Computed values

Task: estimate the r2SCANh result for Y2MoO6 (Aea2) (on the lattice of Bi2MoO6).
Answer: theoretical band gap 3.9 eV

Task: estimate the evGW0@r2SCAN result for Na2MgCdF6 (R3).
Answer: theoretical band gap 9.0 eV

Task: estimate the r2SCAN+SOC result for Sc4SbS2 (Cmcm) (-4.5% biaxial strain in the (001) plane).
Answer: theoretical band gap 0.0 eV

Q: What does r²SCAN give for CoCuRu$_{2}$ (P4/mmm)?
A: The theoretical band gap is 0.0 eV.

In experiments on unstrained Mg2O4Si (forsterite, Pnma), the band gap is 8.8 eV (298 K, approximate value).
Q: What does HSE06 give for wadsleyite (Mg$_{2}$O$_{4}$Si) (Imma) ((001) plane strained biaxially by +2.4%)?
A: The theoretical band gap is 6.4 eV.

Task: estimate the PBEsol+DMFT result for MgMnRu2 (R-3m) (+1.5% biaxial strain in the (0001) plane).
Answer: theoretical band gap 0.0 eV

Task: estimate the r²SCAN result for LuOPV (Pmma) ((100) plane strained biaxially by -1%).
Answer: theoretical band gap 0.4 eV

Q: What does DD-RSH-CAM give for CSe2 (P42/mnm) (at 3 GPa)?
A: The theoretical band gap is 2.6 eV.

Q: What does r²SCAN give for Cs$_{2}$HI (P4/mbm) ((001) plane strained biaxially by -0.5%)?
A: The theoretical band gap is 3.3 eV.

Q: What does HSE12 give for Co$_{5}$CuPt (I4mm) (sheared by +0.75% between the [110] and [001] axes)?
A: The theoretical band gap is 0.0 eV.

Task: estimate the PBE0 result for Ag$_{2}$CdSiTe$_{4}$ (I$\bar{4}$2m).
Answer: theoretical band gap 1.7 eV

Task: estimate the SG4 result for scheelite LuNbO$_{4}$.
Answer: theoretical band gap 3.9 eV